a-InZnO (In:Zn = 1:5), In atom (bonded to 5 O; 3.33 Å from the defect) at an O vacancy holding one H (charge +1; as H on metal; the missing O was bonded to 4 Zn; nearest metals Zn at 1.8 Å, Zn at 1.8 Å, Zn at 2.4 Å, Zn at 2.9 Å and Zn at 3.1 Å) / LAK on r2SCAN geometries (remark: such values missed their lab check, which had only other elements; a learned potential made the glass) / quadrupole coupling constant C_Q of ¹¹⁵In 91 MHz
amorphous In-Ga-Zn-O (In:Ga:Zn = 5:1:6), In atom (bonded to 5 O; to 6 O without the defect; 2.22 Å from the defect) at an O vacancy (charge 0; the missing O was bonded to 3 In; nearest metals In at 1.3 Å, In at 2.2 Å, In at 3.0 Å, Zn at 3.3 Å and In at 3.3 Å) / HSE06 on r2SCAN geometries (remark: such values missed their lab check, which had only other elements; a learned potential made the glass; includes a lasting rearrangement of the glass) / quadrupole coupling constant C_Q of ¹¹⁵In -219 MHz
amorphous In-Ga-Zn-O (In:Ga:Zn = 3:1:2), In atom (bonded to 6 O at 2.11 to 2.29 Å), defect-free, melt-quenched sample 6 / HSE06 on r2SCAN geometries (remark: such values missed their lab check, which had only other elements; a learned potential made the glass) / quadrupole coupling constant C_Q of ¹¹⁵In -190 MHz
am-InGaZnO4, In atom (bonded to 5 O at 2.11 to 2.30 Å), defect-free, melt-quenched sample 7 / r2SCAN meta-GGA (remark: such values missed their lab check, which had only other elements; a learned potential made the glass) / quadrupole coupling constant C_Q of ¹¹⁵In -135 MHz / EFG tensor asymmetry 0.83
amorphous In-Ga-Zn-O (In:Ga:Zn = 2:1:1), In atom (bonded to 6 O; 2.53 Å from the defect) at interstitial H (charge -1; as a hydroxyl; nearest metals In at 2.5 Å, Zn at 2.5 Å, In at 2.6 Å, In at 2.6 Å and Zn at 2.7 Å) / r2SCAN meta-GGA (remark: such values missed their lab check, which had only other elements; a learned potential made the glass; metals trap two of the electrons, and in HSE06 such forms are almost never as stable as charge +1) / quadrupole coupling constant C_Q of ¹¹⁵In 255 MHz / EFG tensor asymmetry 0.41
amorphous In-Ga-Zn oxide (In:Ga:Zn = 4:1:1), In atom (bonded to 6 O; 3.61 Å from the defect) at an O vacancy holding one H (charge +1; as H on metal; the missing O was bonded to 2 In, 1 Ga and 1 Zn; nearest metals In at 2.1 Å, Ga at 2.1 Å, In at 2.2 Å, Zn at 2.4 Å and Zn at 3.4 Å) / r2SCAN meta-GGA (remark: such values missed their lab check, which had only other elements; a learned potential made the glass) / quadrupole coupling constant C_Q of ¹¹⁵In -270 MHz / EFG tensor asymmetry 0.18
a-InZnO (In:Zn = 1:1), In atom (bonded to 5 O; 2.60 Å from the defect) at an O vacancy holding two H (charge +2; as one H on metal and a hydroxyl; the missing O was bonded to 3 In and 1 Zn; nearest metals Zn at 1.9 Å, In at 2.2 Å, In at 2.2 Å, In at 2.7 Å and Zn at 3.3 Å) / r2SCAN meta-GGA (remark: such values missed their lab check, which had only other elements; a learned potential made the glass; the structure isn't a minimum in HSE06) / quadrupole coupling constant C_Q of ¹¹⁵In -150 MHz / EFG tensor asymmetry 0.31
amorphous In-Ga-Zn oxide (In:Ga:Zn = 4:2:3), In atom (bonded to 6 O at 2.09 to 2.26 Å), defect-free, quenched sample 1 / r2SCAN meta-GGA (remark: such values missed their lab check, which had only other elements; a learned potential made the glass) / quadrupole coupling constant C_Q of ¹¹⁵In -66 MHz / EFG tensor asymmetry 0.72
amorphous In-Ga-Zn-O (In:Ga:Zn = 3:2:1), In atom (bonded to 6 O; 3.60 Å from the defect) at interstitial H (charge +1; as a hydroxyl; nearest metals In at 2.4 Å, In at 2.6 Å, Ga at 2.6 Å, Ga at 2.6 Å and Zn at 2.7 Å) / r2SCAN meta-GGA (remark: such values missed their lab check, which had only other elements; a learned potential made the glass) / quadrupole coupling constant C_Q of ¹¹⁵In 54 MHz / EFG tensor asymmetry 0.77
a-InGaO (In:Ga = 1:5), In atom (with a share of the trapped electrons; neighbours O at 2.11, 2.17, 2.28, 2.28 and 2.46 Å; nearest metal Ga at 2.81 Å; 2.15 Å from the defect) at an O vacancy (charge 0; the missing O was bonded to 1 In and 3 Ga; nearest metals Ga at 1.3 Å, In at 2.2 Å, Ga at 2.4 Å, Ga at 3.0 Å and In at 3.5 Å) / HSE06 on r2SCAN geometries (remark: such values missed their lab check, which had only other elements; a learned potential made the glass) / quadrupole coupling constant C_Q of ¹¹⁵In 266 MHz / EFG tensor asymmetry 0.51
amorphous In-Ga-Zn-O (In:Ga:Zn = 10:1:1), In atom (bonded to 6 O; 2.52 Å from the defect) at an O vacancy holding two H (charge +2; as one H on metal and a hydroxyl; the missing O was bonded to 4 In; nearest metals In at 2.1 Å, In at 2.2 Å, In at 2.3 Å, In at 2.3 Å and In at 3.4 Å) / HSE06 on r2SCAN geometries (remark: such values missed their lab check, which had only other elements; a learned potential made the glass) / quadrupole coupling constant C_Q of ¹¹⁵In 285 MHz
amorphous In-Ga oxide (In:Ga = 1:2), In atom (bonded to 5 O at 2.02 to 2.18 Å), defect-free, quenched sample 1 / LAK on r2SCAN geometries (remark: such values missed their lab check, which had only other elements; a learned potential made the glass) / quadrupole coupling constant C_Q of ¹¹⁵In 170 MHz